crystal & space group & case & method & remark & highest phonon wavenumber at q = 0 (without LO–TO splitting) [cm⁻¹] \\
\hline
CaInLiY & F-43m & lattice fixed to that of CaLiScIn & r2SCAN & without LO-TO splitting & 294 \\